First-principles data

LDA predicts that FeCuIr4Al8 (Pmmm) (remark: doubtful: it includes the strain energy of another functional's geometry) has a formation energy of -0.64 eV/atom.

mBEEF gives HfZrVN$_3$ (#44) a density of states within about 0.2 eV of the Fermi level of 0.179 states/eV per atom, a spin polarisation near the Fermi level of -27.15 % and a largest spin moment on one atom of 2.226 μB.

PBEsol+DMFT gives a neutral Se-on-Si antisite in ZrTiSi2Se2 (P4mm) (24-atom cell) a largest lasting moment of a d shell in the paramagnet of 0.115 μB and a largest instantaneous moment of a d shell of 1.570 μB.

r²SCAN gives Ni substituting for Pd in Rh2PdAl3 (P4/mmm) (1 in 4) a substitution energy of 0.56 eV.

PBEsol gives the (010) surface of ScZrGe4 (Amm2) (5.7 Å film) a work function of 4.34 eV.

HISS predicts that wolframite-type MgMoO$_4$(110) surface (3.6 Å thin film) has an ionization potential of 8.75 eV.

HSE06 gives a neutral H interstitial in Hf6N5 (C2/m) (33-atom cell, N-rich) (remark: doubtful: it includes the strain energy of another functional's geometry) a formation energy of -0.15 eV.

SCAN+rVV10 predicts that an antimony-for-silicon substitution (Sb$_{\mathrm{Si}}$) in KEuSiS$_4$ (#11) (1 out of 4) has a density of states within about 0.4 eV of the Fermi level of 0.595 states/eV per atom, a spin polarisation near the Fermi level of 88.15 %, a net spin moment of the cell of 25 μB and a largest spin moment on one atom of 6.330 μB.

PET-OMat-S (machine-learned potential) predicts that Mg$_2$Cd$_2$AsSe$_2$I (#1) has a transverse speed of sound in a polycrystal of 1.791 km/s and an elastic Debye temperature of 190.5 K.

PET-OMat-S+D3(BJ) (machine-learned potential) predicts that a bismuth-for-hafnium substitution (Bi$_{\mathrm{Hf}}$) in HfCl$_2$Br$_2$ (#13) (1 out of 6) has a substitution energy of 4.67 eV.

r2SCAN+D3(BJ)-ATM gives a gallium-for-silicon substitution (Ga$_{\mathrm{Si}}$) in Cu$_2$SiO$_3$ (#36) (1 out of 6) a substitution energy of 3.32 eV.

HSE03 predicts that a gold-for-zinc substitution (Au$_{\mathrm{Zn}}$) (next to 4 Ca and 4 Sr) in ordered Sr$_{0.5}$Ca$_{1.5}$Zn (#99) (1 out of 8) has a density of states within about 0.4 eV of the Fermi level of 0.747 states/eV per atom.